Calculations on a N interstitial in monoclinic IGZO (InGaZnO4) [P2/m] (Ga and Zn ordered in rows, charge +2, spin 1/2, about Cs symmetry, nucleus: Zn with 3 O at 1.94 to 1.96 Å, 2.99 Å from the atom with the most spin, mean of 2 alike) with r2SCAN on HSE06 geometries (remark: the isotropic part lacks core polarization) yield an isotropic hyperfine coupling constant of ⁶⁷Zn of 7.41 MHz and an axial hyperfine parameter b(⁶⁷Zn) (where A∥ = a + 2b) of 0.57 MHz.

With r2SCAN on HSE06 geometries, we obtain for a vacancy of Zn in wurtzite ZnO [P63mc] (charge 0, spin 1, about Cs symmetry, nucleus: Zn with 4 O at 1.93 to 2.01 Å, 2.01 Å from the atom with the most spin, mean of 2 alike) (remark: the isotropic part lacks core polarization) an isotropic hyperfine coupling constant of ⁶⁷Zn of -9.60 MHz and an axial hyperfine parameter b(⁶⁷Zn) (where A∥ = a + 2b) of 1.24 MHz.